First-principles data

Crystal  Space group  Theory  Remark  net magnetic moment μ [μ_B/atom]
orthorhombic Mo₂CuAl₅H  Pmm2, orthorhombic  r²SCAN  -  0.0
monoclinic Li₆CaCeN₄  P2/m, monoclinic  r²SCAN  -  0.0
hexagonal TlZr₃N₂  P6₃/mmc, hexagonal  r²SCAN+rVV10  -  0.0
hexagonal K₆MgO₄  P6₃mc, hexagonal  r²SCAN  -  0.0
rhombohedral Rb₅TeCl₃  R3m, rhombohedral  r²SCAN  -  0.0
hexagonal Sr₂CuSi  P6₃/mmc, hexagonal  r²SCAN+rVV10  the magnetic order is undecided  0.1
tetragonal Nd₂Ni₄GeP₃  P4mm, tetragonal  r²SCAN  4f moments left out  0.0
triclinic Er₄Cu(PO₃)(C₂O₄)₂(HPO₃)₃·8H₂O  P1, triclinic  r²SCAN  4f moments left out  0.0
α-lead orthovanadate  -  r²SCAN+rVV10  -  0.0
cubic BaTiO3  Pm-3m  r²SCAN  -  0.0
Ba3NiCu2  P63/mmc  r²SCAN  -  0.0
Ra2BaTiO5  Ima2  r²SCAN  -  0.0
PbTaF7  P21  r²SCAN  -  0.0
CdSb2O6  P-31m  optB86b-vdW  -  0.0
cubic PdCu₃  Fm3̄m, cubic  GGA-PBE  -  0.0
tetragonal Eu₂TeF₂  I4/mmm, tetragonal  r²SCAN  the magnetic order is undecided  2.8
NbAsSe2  R-3m  r²SCAN  the magnetic order is undecided  0.2
triclinic Pd₉B  P1̄, triclinic  r²SCAN  the magnetic order is undecided  0.1
trigonal Rh₂In₂Sn  P3m1, trigonal  r²SCAN  -  0.0
orthorhombic Ba₂OI₂  Ibam, orthorhombic  r²SCAN+rVV10  -  0.0
Rh8Cu3Sn6  R-3  GGA-PBEsol  -  0.0
tetragonal GeNCl  P4/nmm, tetragonal  r²SCAN+D4  -  0.0
tetragonal LiLaTiO₄  P4/nmm, tetragonal  r²SCAN+rVV10  -  0.0
orthorhombic PrYPd₂  Pmmn, orthorhombic  r²SCAN  4f moments left out  0.0
ReMn2Rh3  P4/mmm  r²SCAN  -  0.0
BaIr  P4/nmm  GGA-PBE  -  0.0
orthorhombic strontium titanate  Cmcm, orthorhombic  r²SCAN+rVV10  -  0.0
tetragonal LaIrGaSn₂  P4/nmm, tetragonal  r²SCAN  -  0.0
trigonal ScCuZnP₂  P3m1, trigonal  r²SCAN+rVV10  -  0.0
La2Ir3Al  R-3m  GGA-PBE  -  0.0
Ca3GeO5  P63mc  r²SCAN  -  0.0
monoclinic ThTeF₂  P2₁/m, monoclinic  r²SCAN+D4  -  0.0